First-principles data

hydroxylated (101) face of α-cristobalite SiO₂ with 4.9 OH nm⁻² present as single silanols, band of the O-H stretch of weakly hydrogen-bonded OH bonded to Si (the higher in wavenumber of 2 such; 2 modes per cell) at the reacting site before the step Hf-O-H* + HfCl4 → Hf-O-HfCl3* + HCl (earlier: HfCl4 binds at O-H and loses Cl as HCl, then H2O replaces the grafted group's Cl with OH, releasing HCl (three times)), 1.6 nm² supercell by PBEsol (remark: such values missed their lab check in r2SCAN+rVV10) => harmonic wavenumber (intensity-weighted mean) 3605 cm-1